Simulation summary

| Compound | System | Functional | Bader charge of Ge (mean over 2 atoms 4.0 Å from the defect's centre) [e] | Bader charge of Ge (mean over 2 atoms 4.1 Å from the defect's centre) [e] | Bader charge of Ge (one atom 4.3 Å from the defect's centre) [e] |
|---|---|---|---|---|---|
| germanium | F interstitial, using measured cell parameters, net charge +1 | r2SCAN | 0.01 | 0.01 | 0.01 |